Computed values

formula & system & method & remark & reaction threshold energy from thermochemistry at 0 K [eV] \\
\hline
gas-phase dissociative ionization e⁻ + Mo(NtBu)(NH2)2 → Mo(NtBu)(NH2) + NH2⁺ + 2 e⁻ & - & PBE0-D3(BJ)//ωB97X-D3(BJ) & not checked against measurements; a ground state's spin is unsure & 14.31 \\
gas-phase dissociative electron attachment e⁻ + Ge(SMe)4 → Ge(SMe)3⁻ + SMe & - & ωB97M-V//ωB97X-D3(BJ) & not checked against measurements & 0.42 \\
dipolar dissociation (DD) channel e⁻ + SiCl3 → Cl⁻ + [SiCl2]⁺ + e⁻ (gas phase) & - & B2GP-PLYP-D3(BJ)//ωB97X-D3(BJ) & not checked against measurements & 8.83 \\
gas-phase ion-pair formation e⁻ + toluene → CH2Ph⁺ + H⁻ + e⁻ & - & ωB97M-V//ωB97X-D3(BJ) & not checked against measurements & 10.24 \\
dissociative ionization of gas-phase GeHBr by electron impact to give GeH⁺ + Br + 2e⁻ & - & ωB97M-V//ωB97X-D3(BJ) & not checked against measurements & 11.05 \\
electron-induced loss of a singly charged chlorine cation from gas-phase AlOCl2 leaving neutral AlOCl and 2 free electrons & - & PBE0-D3(BJ)//ωB97X-D3(BJ) & not checked against measurements & 16.35 \\
electron-induced loss of a singly charged fluorine cation from gas-phase WF2(OH) leaving neutral WF(OH) and 2 free electrons & - & PBE0-D3(BJ)//ωB97X-D3(BJ) & not checked against measurements; a ground state's spin is unsure & 22.91 \\
gas-phase dissociative ionization e⁻ + PH(NMe2) → PH⁺ + NMe2 + 2 e⁻ & - & r2SCAN-D4//ωB97X-D3(BJ) & not checked against measurements & 13.13 \\
gas-phase ion-pair formation e⁻ + Ti(NMe2)2(OH)2 → Ti(NMe2)(OH)2⁺ + NMe2⁻ + e⁻ & - & B2GP-PLYP-D3(BJ)//ωB97X-D3(BJ) & not checked against measurements & 9.13 \\
gas-phase dissociative electron attachment e⁻ + SiF3(dmp) → SiF2(dmp) + F⁻ & dmp: 3-dimethylaminopropyl & ωB97M-V//ωB97X-D3(BJ) & not checked against measurements & 3.58 \\
the gas-phase dissociative electron attachment e⁻ + RuI2(CO) → RuI2⁻ + CO & - & CCSD(T)//ωB97X-D3(BJ) & not checked against measurements & -1.47 \\
reaction CH2FCH2(g) + e⁻ → CH2FCH(g) + H⁻(g) & parent molecule: 2-fluoroethyl radical & PBE0-D3(BJ)//ωB97X-D3(BJ) & not checked against measurements; a ground state's spin is unsure & 3.95 \\
dissociative ionization of gas-phase ReO2(OH) by electron impact to give ReO(OH)⁺ + O + 2e⁻ & - & PBE0-D3(BJ)//ωB97X-D3(BJ) & not checked against measurements & 15.13 \\
gas-phase dissociative ionization e⁻ + Si(vinyl)2 → Si(vinyl) + C2H3⁺ + 2 e⁻ & - & CCSD(T)//ωB97X-D3(BJ) & not checked against measurements & 12.26 \\
the gas-phase dissociative ionization e⁻ + Mg(vinyl)2 → Mg(vinyl) + C2H3⁺ + 2 e⁻ & - & ωB97M-V//ωB97X-D3(BJ) & not checked against measurements & 11.61 \\
gas-phase ion-pair formation e⁻ + GaHMe → GaH⁺ + CH3⁻ + e⁻ & - & ωB97M-V//ωB97X-D3(BJ) & not checked against measurements & 9.83 \\
the gas-phase dissociative ionization e⁻ + SiMe2(SH) → SiMe(SH)⁺ + CH3 + 2 e⁻ & - & ωB97M-V//ωB97X-D3(BJ) & not checked against measurements & 10.35 \\
gas-phase dissociative ionization e⁻ + Co(CO)2(NO)(NCMe) → Co(CO)(NO)(NCMe) + CO⁺ + 2 e⁻ & NCMe: acetonitrile & PBE0-D3(BJ)//ωB97X-D3(BJ) & not checked against measurements & 15.25 \\
gas-phase dissociative electron attachment e⁻ + GeMe2(NH2)2 → GeMe2(NH2)⁻ + NH2 & - & B2GP-PLYP-D3(BJ)//ωB97X-D3(BJ) & not checked against measurements & 2.54 \\
the gas-phase dissociative ionization e⁻ + SnH(OMe)3 → SnH(OMe)2⁺ + OCH3 + 2 e⁻ & - & PBE0-D3(BJ)//ωB97X-D3(BJ) & not checked against measurements & 10.40 \\
gas-phase dissociative ionization e⁻ + Hf(NMe2)3(NEtMe) → Hf(NMe2)3 + NEtMe⁺ (rearranged) + 2 e⁻ & - & B2GP-PLYP-D3(BJ)//ωB97X-D3(BJ) & not checked against measurements & 9.38 \\
the gas-phase dissociative electron attachment e⁻ + Co(CO)(NO)(N2) → Co(CO)(N2)⁻ + NO & - & r2SCAN-D4//ωB97X-D3(BJ) & not checked against measurements & 1.32 \\
reaction SiFClBr(g) + e⁻ → SiFBr(g) + Cl⁻(g) & - & B2GP-PLYP-D3(BJ)//ωB97X-D3(BJ) & not checked against measurements & -0.74 \\
the gas-phase dissociative electron attachment e⁻ + RuF2 → RuF⁻ + F & - & ωB97M-V//ωB97X-D3(BJ) & not checked against measurements & 3.91 \\
gas-phase ion-pair formation e⁻ + GeH3(NEtMe) → GeH3⁻ + NEtMe⁺ (rearranged) + e⁻ & - & B2GP-PLYP-D3(BJ)//ωB97X-D3(BJ) & not checked against measurements & 6.68 \\
gas-phase ion-pair formation e⁻ + ZnMe(NCO) → Zn(NCO)⁻ + CH3⁺ + e⁻ & - & ωB97M-V//ωB97X-D3(BJ) & not checked against measurements & 10.83 \\
reaction AlOBr(g) + e⁻ → AlO(g) + Br⁻(g) & - & ωB97M-V//ωB97X-D3(BJ) & not checked against measurements & 0.40 \\
electron-induced loss of a singly charged bromine cation from gas-phase COBr2 leaving neutral COBr and 2 free electrons & - & B2GP-PLYP-D3(BJ)//ωB97X-D3(BJ) & not checked against measurements & 14.00 \\
the gas-phase dissociative electron attachment e⁻ + NiMe2 → NiMe⁻ + CH3 & - & CCSD(T)//ωB97X-D3(BJ) & not checked against measurements; a ground state's spin is unsure & 1.41 \\
gas-phase dissociative ionization e⁻ + Si(OMe)3(StBu) → Si(OMe)3⁺ + StBu + 2 e⁻ & - & B2GP-PLYP-D3(BJ)//ωB97X-D3(BJ) & not checked against measurements & 10.01 \\
the gas-phase ion-pair formation e⁻ + GaO → Ga⁺ + O⁻ + e⁻ & - & r2SCAN-D4//ωB97X-D3(BJ) & not checked against measurements & 9.03 \\
dipolar dissociation (DD) channel e⁻ + SiH2(OSiH3) → H⁻ + [SiH(OSiH3)]⁺ + e⁻ (gas phase) & - & B2GP-PLYP-D3(BJ)//ωB97X-D3(BJ) & not checked against measurements & 10.17 \\